formula  case  functional  remark  E_c − ε(+/−) [eV]
F on O's site in amorphous In-Ga oxide (In:Ga = 1:5)  at an O site originally bonded to Ga at 1.84 Å, Ga at 1.84 Å, Ga at 1.92 Å  HSE06  a learned potential made the glass; not checked against measurements; one site in one model; one of its charges may have a lower form; it settled at another place or with other bonds; includes a lasting rearrangement of the glass  -0.55